Calculations on CuIr (No. 166) with BEEF-vdW (remark: without LO-TO splitting) yield a highest Γ-point phonon frequency of 243 cm^-1. With MS2, we obtain for Cu$_{3}$La$_{2}$Pd (No. 25) a density of states within about 0.2 eV of the Fermi energy of 0.656 states/eV per atom. With LDA, we obtain for RbSrIrH6 (F-43m) (on the lattice of CsSrIrH6) a theoretical energy gap of 3.00 eV. Calculations on Ca4N2BrI (R-3m) with HSE06 yield a theoretical energy gap of 3.44 eV. Calculations on ordered VS$_{0.5}$Se$_{0.5}$Te (No. 160) with r2SCAN+rVV10 yield a net spin moment of 0.33 Bohr magnetons per atom. With LDA (VWN), we obtain for Al$_{3}$NiSc$_{3}$Si$_{2}$ (No. 189) a density of states within about 0.2 eV of the Fermi energy of 0.458 states/eV per atom. Calculations on Sr2CuO4 (I4/mmm) with PBEsol yield a heat of formation of -1.89 eV/atom. Calculations on CuLa$_{2}$N$_{2}$ (No. 139) with SOGGA yield a theoretical energy gap of 0.00 eV. Calculations on AlBaCu$_{2}$S$_{4}$ (No. 121) with r2SCAN yield a mass density of 4.150 g/cm^3, an average nearest-neighbor distance of 2.395 Å, a cell length a of 6.396 Å, a cell parameter along the c axis of 8.211 Å and a mean Cu-site bond distance (CN = 4) of 2.407 Å. With r2SCAN, we obtain for GaN$_{3}$Sc$_{2}$ (No. 12) a theoretical energy gap of 0.98 eV. Calculations on ordered Zn$_{0.5}$Mg$_{0.5}$Se$_{0.25}$Te$_{0.75}$ (No. 160) (-1% uniaxial strain along [11-20]) with PBEsol yield a total energy per atom referenced to zero strain of 0.469 meV per atom and an applied uniaxial stress (σ > 0 for tension) of -0.524 GPa. With r2SCAN, we obtain for CuF$_{6}$PdRb$_{2}$ (No. 225) a mass density of 5.171 g/cm^3, an average nearest-neighbor distance of 2.226 Å, a cell length a of 8.360 Å and a mean Cu-site bond distance (CN = 6) of 2.028 Å.